We ran r²SCAN+rVV10 on SrHfO3 perovskite ((111) epilayer with +2% biaxial strain, sp. gr. P21/c, pseudocubic a ≤ b ≤ c) (remark: not checked against measurements; from finite fields, so perhaps 2-3% low) and found that its optical permittivity along a is 4.06, its optical permittivity along b is 4.06 and its optical permittivity along c is 4.04.

We ran r²SCAN+rVV10 on rutile-phase TiO2 ((001) epilayer, strain = 25% of the pseudomorphic value on WO2, SG I-4, ideal rutile axes a ≤ b) (remark: not checked against measurements; its symmetry isn't settled; from finite fields, so perhaps 2-3% low) and found that its optical permittivity along a is 6.06, its optical permittivity along b is 6.06 and its optical permittivity along c is 7.55.

We ran LDA on SrSnO3 perovskite (relaxed to zero stress, Pnma symmetry, referred to the pseudocubic cell with a ≤ b ≤ c) (remark: the same calculation in PBEsol on the r2SCAN+rVV10 structure missed its lab check) and found that its optical permittivity along a is 4.35, its optical permittivity along b is 4.38 and its optical permittivity along c is 4.38.

When a (100) superlattice of rutile TiO2 and HfO2 (3 and 3 cation planes in turn, stress-free, space group P2, the ideal rutile cell's axes) is calculated with GGA-PBEsol (remark: the same calculation in PBEsol on the r2SCAN+rVV10 structure missed its lab check), the optical permittivity along a is 5.55, the optical permittivity along b is 5.71 and the optical permittivity along c is 6.01.

When rutile TiO2 with 1 Sb for Ti and 1 N for O in 8 formula units (lowest arrangement found, stress-free, space group Imm2, the ideal rutile cell's axes a ≤ b) is calculated with LDA (remark: the same calculation in PBEsol on the r2SCAN+rVV10 structure missed its lab check), the optical permittivity along a is 6.97, the optical permittivity along b is 6.97 and the optical permittivity along c is 8.60.

We ran LDA on rutile TiO2 with 2 Er for Ti and 1 O vacancy in 8 formula units (lowest arrangement found, stress-free, space group Imm2, the ideal rutile cell's axes a ≤ b) (remark: the same calculation in PBEsol on the r2SCAN+rVV10 structure missed its lab check) and found that its optical permittivity along a is 5.48, its optical permittivity along b is 5.48 and its optical permittivity along c is 6.05.

When a rutile cell of 8 TiO2 formula units with 1 Ti replaced with Al and 1 H inserted interstitially (most stable configuration found, (101)-oriented film pseudomorphic on RuO2, P1 symmetry, axes of the ideal rutile cell) is calculated with GGA-PBEsol (remark: the same calculation in PBEsol on the r2SCAN+rVV10 structure missed its lab check; for one orientation of the dopants), the optical permittivity along a is 6.68, the optical permittivity along b is 6.42 and the optical permittivity along c is 7.53.

We ran PBEsol on r²SCAN+rVV10 geometries on Ruddlesden-Popper Sr5Ti4O13 (stress-free, space group Ccce, the ideal Ruddlesden-Popper cell's axes a ≤ b) (remark: this method missed its lab check) and found that its optical permittivity along a is 5.88, its optical permittivity along b is 5.88 and its optical permittivity along c is 5.67.

When SrTiO3 perovskite ((001) film, -2% epitaxial strain, I4cm structure, pseudocubic cell with a ≤ b) is calculated with LDA (remark: the same calculation in PBEsol on the r2SCAN+rVV10 structure missed its lab check), the optical permittivity along a is 6.31, the optical permittivity along b is 6.31 and the optical permittivity along c is 5.99.

When perovskite SrTiO3 ((001) film clamped to the lattice of CaRuO3, space group I4cm, pseudocubic axes a ≤ b) is calculated with LDA (remark: the same calculation in PBEsol on the r2SCAN+rVV10 structure missed its lab check), the optical permittivity along a is 6.30, the optical permittivity along b is 6.30 and the optical permittivity along c is 5.96.

When perovskite SrTiO3 with 2 substitutional Nb_Ti and 1 V_Sr in 4 formula units (most stable configuration found, fully relaxed, C2 symmetry, pseudocubic a ≤ b ≤ c) is calculated with LDA (remark: the same calculation in PBEsol on the r2SCAN+rVV10 structure missed its lab check), the optical permittivity along a is 6.14, the optical permittivity along b is 6.08 and the optical permittivity along c is 6.01.

We ran LDA on defective rutile TiO2 with 2 O substituted by N and 1 additional O atom removed in a cell of 8 formula units (stress-free orthorhombic cell (Imm2), most stable ordering examined, axes of the rutile prototype with a ≤ b) (remark: the same calculation in PBEsol on the r2SCAN+rVV10 structure missed its lab check) and found that its optical permittivity along a is 7.04, its optical permittivity along b is 7.04 and its optical permittivity along c is 8.52.

We ran GGA-PBEsol on an anatase TiO2 supercell of 16 formula units with 2 Ti replaced by Al and 1 O vacancy (space group P2/m, lowest-energy configuration sampled, fully relaxed at zero pressure, a ≤ b in the parent anatase frame) (remark: the same calculation in PBEsol on the r2SCAN+rVV10 structure missed its lab check) and found that its optical permittivity along a is 6.11, its optical permittivity along b is 5.91 and its optical permittivity along c is 5.71.

When TiO2 in the anatase structure ((100) film at -2% biaxial strain, space group Imma, the ideal anatase cell's axes) is calculated with LDA (remark: the same calculation in PBEsol on the r2SCAN+rVV10 structure missed its lab check), the optical permittivity along a is 6.70, the optical permittivity along b is 7.09 and the optical permittivity along c is 6.21.

When SrZrO3 perovskite ((001) film, -3% epitaxial strain, P21/m structure, pseudocubic cell with a ≤ b) is calculated with LDA (remark: the same calculation in PBEsol on the r2SCAN+rVV10 structure missed its lab check), the optical permittivity along a is 4.68, the optical permittivity along b is 4.66 and the optical permittivity along c is 4.71.

We ran r²SCAN+rVV10 on perovskite SrTiO3 with 2 Gd for Sr and 1 Sr vacancy in 4 formula units (lowest arrangement found, stress-free, space group Pm, pseudocubic axes a ≤ b ≤ c) (remark: not checked against measurements; from finite fields, so perhaps 2-3% low) and found that its optical permittivity along a is 5.29, its optical permittivity along b is 5.37 and its optical permittivity along c is 5.52.